Computed values

- ordered RuSe0.5S1.5 [P21, monoclinic], (010)-oriented surface, top layer 2 S, then 2 Ru, from the bulk band edges: r2SCAN ionization potential 5.39 eV
- beta-Ni2As2O7 [C2/m, monoclinic], (111)-oriented surface, top layer O, then O and Ni, from the bulk band edges: HSE06 ionization potential 8.68 eV
- ordered Mg0.5Cd0.5Se [R3m, rhombohedral], (10-14)-oriented surface, top layer half a layer of MgCd, then 2 Se, from the bulk band edges: r2SCAN+rVV10 ionization potential 6.50 eV
- AgInAl4Te8 [C2, monoclinic], (001)-oriented surface, top layer half a layer of Te, then Al, Te, Te and InAl, from the bulk band edges: r2SCAN+rVV10 ionization potential 5.17 eV
- LiB6C [Amm2, orthorhombic], (120)-oriented surface, top layer LiB, then 2 B, from the bulk band edges: HSE06 ionization potential 5.58 eV
- Sr2RhO3 [Immm, orthorhombic], (001)-oriented surface, top layer O, then Sr, from the bulk band edges: r2SCAN ionization potential 2.39 eV
- Gd2Si2O7 [P-1], (01-1) surface, ending in O over O and GdO, from the bulk band edges: HSE06 ionization potential 7.36 eV
- ordered Mg0.25Hg0.5Cd0.25Te [I-42m, tetragonal], (001)-oriented surface, top layer half a layer of Hg, then 2 Te, from the bulk band edges: r2SCAN+rVV10 ionization potential 5.33 eV
- NaErSe2 [R-3m, rhombohedral], (10-11)-oriented surface, top layer half a layer of Na, then Se, from the bulk band edges: r2SCAN (remark: 4f levels left out) ionization potential 5.21 eV
- Ca3Mg2Cu2Sb4 [P-3m1, trigonal], (0001)-oriented surface, top layer Mg, then Sb, from the bulk band edges: HSE06 ionization potential 2.91 eV
- ordered BaSe0.8S0.2 [Immm, orthorhombic], (001)-oriented surface, top layer half a layer of BaSe, then BaSe, BaSe and BaS, from the bulk band edges: HSE06 ionization potential 4.95 eV
- C8H4O4Sn [C2, monoclinic], (10-1)-oriented surface, top layer O, then HO, from the bulk band edges: HSE06 ionization potential 6.86 eV
- Cu2ZnSnS4 [I-42m], (110) surface, ending in Cu2S2 over ZnSnS2, from the bulk band edges: r2SCAN ionization potential 5.69 eV; vs experimental value: Cu2ZnSnS4 (I-4): ionisation energy = 5.28 eV (single crystal, XPS)
- orthorhombic inverse perovskite Ca3GeO [Pnma, orthorhombic], (001)-oriented surface, top layer 2 Ca, then Ca, from the bulk band edges: r2SCAN (remark: The ionisation energy lies outside the usual range, so it may be wrong) ionization potential 1.77 eV
- Ni5O8 [C2/m, monoclinic], (110)-oriented surface, top layer O, then O, from the bulk band edges: HSE06 ionization potential 6.96 eV
- FeAlF5 [Immm, orthorhombic], (010)-oriented surface, top layer F, then FeAlF3, from the bulk band edges: r2SCAN+U ionization potential 6.70 eV
- TaRhSn [F-43m, cubic], (331)-oriented surface, top layer Ta, then Rh, from the bulk band edges: r2SCAN ionization potential 4.61 eV
- B-Ta2O5, (100)-oriented surface, top layer O, then Ta, from the bulk band edges: HSE06 ionization potential 8.91 eV
- Y2Co(SO4)2(TeO3)2 [P-1, triclinic], (010)-oriented surface, top layer O, then O and OTe, from the bulk band edges: HSE06 ionization potential 7.46 eV
- Zn2P2Se6 [R-3], (10-11) surface, ending in Se over Zn, from the bulk band edges: HSE06 ionization potential 6.01 eV
- SrV2O6 [Pnma], (010) surface, ending in SrV2O6 over SrV2O6, from the bulk band edges: HSE06 ionization potential 7.93 eV
- Sr2CuGaO3S [P4/nmm], (001) surface, ending in O over Sr, from the bulk band edges: HSE06 ionization potential 3.37 eV
- BaZnMo2O8 [P-3m1, trigonal], (10-12)-oriented surface, top layer half a layer of O, then half a layer of O and MoO2, from the bulk band edges: HSE06 ionization potential 8.57 eV
- tetragonal AgInSe2, (102)-oriented surface, top layer AgInSe2, then AgInSe2, from the bulk band edges: r2SCAN+rVV10 ionization potential 5.62 eV